First-principles data

Compound	Symmetry	Case	Theory	VBM depth below vacuum [eV]
Y2MgTe4	Pnma, #62	(101) surface	r2SCAN+rVV10	4.94
Li2BaSrP2	P-3m1, #164	(10-11) surface	DFT-r2SCAN	2.60
GeSiO4	P3_121, #152	(01-12) surface	DFT-r2SCAN	8.32
CaMgAl2Si2N6	P2_1, #4	(101) surface	DFT-r2SCAN	4.67
HgBe3Te4	P6_3mc, #186	(21-30) surface	DFT-r2SCAN	5.39
Sc3AsS3	I4_132, #214	(100) surface	DFT-r2SCAN	5.08
ScAlSe3	C2/m, #12	(20-1) surface	DFT-r2SCAN	6.45
Sb	P-3m1	(0001) surface	r2SCAN+D4	4.31
InAlF4	C2/c, #15	(100) surface	DFT-r2SCAN	5.06
Lu2Zn4HfO4S5	C222	(601) surface	DFT-r2SCAN	5.92
Ba5SiB2N6	Imm2, #44	(010) surface	r2SCAN+rVV10	2.00
InGaAl2Sb4	I-42m	(102) surface	r2SCAN+rVV10	4.94
BaBeH4	Pnma, #62	(001) surface	DFT-r2SCAN	5.70
Hg2Ta2O7	Fd-3m	(110) surface	r2SCAN+rVV10	4.96
LuCdAsSe	P63mc	(10-10) surface	r2SCAN+rVV10	5.20
TlInSe2	R-3m	(0001) surface	r2SCAN+rVV10	4.21